DFT results

- CuSn4 (space group Ccce), (110) surface, 11.1 Å film: WC (remark: doubtful) DOS near EF (about ±0.2 eV) 0.469 states/eV per atom
- HfSi3C4 (space group P3m1): DFT-PBE unit-cell parameter a 3.192 Å, cell parameter along the c axis 10.71 Å, mass per unit volume 5.459 g/cc, average nearest-neighbor distance ⟨dNN⟩ 1.932 Å, average bond length from Hf to its 4 closest atoms 2.119 Å
- AuCoAs2 (space group P-3m1), (10-10) surface, 6.7 Å film: DFT-PBE surface energy σ 0.55 J/m²
- Mn2FeSn (space group Ama2): RPBE DOS near EF (about ±0.2 eV) 0.844 states/eV per atom, degree of spin polarisation around EF 20.97 %, largest on-site spin moment 1.911 μB
- InPb4Te5 (space group I4/mmm), (100) surface, 4.5 Å film: AM05 vacuum work function 3.91 eV
- Ga3AlSbPAs2 (space group Pm): GFN1-xTB (tight binding) atomic volume 24.1 A^3/atom
- epsilon-FeSi-type nickel monosilicide, (001) surface, 4.5 Å film: DFT-PBEsol average nearest-neighbor distance ⟨dNN⟩ 2.270 Å, separation of the film's two opposite outermost atomic planes 2.817 Å, minimum distance between any two atoms 2.252 Å
- wurtzite silicon carbide, (11-20) surface, 7.7 Å film, hydrogen-capped: HSE06@PBE theoretical band-gap energy 4.04 eV [measured: bulk SiC (2H, P63mc): band gap = 3.3 eV (indirect)]